[RPA@PBEsol//r²SCAN+rVV10] EtOH adsorbed on chlorinated monoclinic HfO2(-111), with 2.3 terminal Cl and 6.9 bridging Cl per nm², undissociated, 0.76 molecules/nm² (remark: not checked against measurements): binding energy to the surface (negative if bound) = -0.52 eV